Crystal & Space group & System & Method & Remark & Total magnetic moment per cell [Bohr magnetons] \\
\hline
germanium nitride & P31c & substitutional carbon on the nitrogen site (C_N) (site 3 of 4), 1-in-16 replacement & r2SCAN+rVV10 & doubtful & 1 \\